Simulation summary

At the PBEsol level, CrN (I4/m) shows an a of 7.491 Å, a c-axis length of 3.067 Å, a volumetric mass density of 5.095 g cm⁻³, a mean nearest-neighbour distance of 1.810 Å and a minimum distance between any two atoms of 1.810 Å. Experiment gives CrN (cubic, Fm-3m) a density of 6.14 g/cm³ (theoretical density).

According to HSE06, Sc$_{4}$Pt$_{2}$AgZn (R$\bar{3}$m) has a D(E) averaged from about 0.2 eV below to about 0.2 eV above E$_{F}$ of 0.464 states/eV per atom.

At the LDA level, Co$_{2}$NiPd (Pmm2) shows a D(E) averaged from about 0.4 eV below to about 0.4 eV above E$_{F}$ of 1.134 states/eV per atom, a spin polarisation in the vicinity of the Fermi level of -67.56 %, a maximum atom-resolved spin moment of 1.746 μ_B and a M$_{orb}$ for the most magnetic atomic species of 0.087 μ_B.

According to SevenNet-0 (machine-learned potential), a neutral Sb-on-As antisite defect ($\mathrm{Sb_{As}}$) (site 5 of 5) in In$_{6}$Ga$_{2}$As$_{5}$Sb$_{3}$ (Cm) (32 atoms per supercell, pure elements as reference) has a formation energy E$_{f}$ of 0.3 eV.

At the r²SCAN+SOC level, B substituting for Ge in half-Heusler ZrNiGe (F-43m) (1 in 8) shows a substitution energy of 3.0 eV.

At the r2SCAN level, Sn$_{3}$Se$_{4}$ (R$\bar{3}$m) shows a D(E) averaged from about 0.4 eV below to about 0.4 eV above E$_{F}$ of 0.414 states/eV per atom.

According to r2SCAN, the (010) surface of orthorhombic-I ZrO2 (Pbca) (10.0 Å film) has an IP of 7.4 eV.

According to PBEsol, a neutral Al vacancy ($\mathrm{V_{Al}}$) (14-fold site) in ZrCu$_{4}$Al$_{8}$ (Immm) (26-site supercell) has a D(E) averaged from about 0.4 eV below to about 0.4 eV above E$_{F}$ of 0.301 states/eV per atom.

At the r2SCAN level, the (10-11) surface of CoCu (R-3m) (4.3 Å film) shows a calculated energy gap of 0.0 eV.

According to HSEsol, the (010) surface of NbW$_{3}$Mo$_{6}$ (P2$_{1}$/m) (slab thickness = 8.9 Å) has a calculated energy gap of 0.0 eV.

According to MACE-MPA-0 (machine-learned potential), the (11-20) surface of SrTa2O6 (P-31m) (10.6 Å film) has a γ$_{surf}$ of 0.8 J/m^2.

At the HSE06 level, the (001) surface of Ni8Sb (I4/mmm) (3.6 Å film) (remark: doubtful: the cells may be in different spin or electronic states, so their differences needn't come from the stated change) shows a net spin moment of 0.8 Bohr magnetons per atom.

At the TASK level, CoAg$_{3}$Al$_{4}$ (C222) shows a D(E) averaged from about 0.4 eV below to about 0.4 eV above E$_{F}$ of 0.341 states/eV per atom.

At the B1WC level, In-site Al ($\mathrm{Al_{In}}$) (site 1 of 3) in ScIn$_{3}$GaN$_{5}$ (R3m) (1 out of 9) shows a calculated largest eigenvalue gap in the neighborhood of the Fermi level of 1.638 eV and a calculated electronic gap between occupied and empty levels of 1.638 eV.

At the mBEEF level, In7Sn5 (Pmm2) (remark: doubtful: it includes the strain energy of another functional's geometry) shows a formation energy of 0.1 eV atom⁻¹.

According to AM05, the (11$\bar{2}$0) surface of KCdBiCl$_{6}$ (P312) (slab thickness = 3.5 Å) has an IP of 6.7 eV.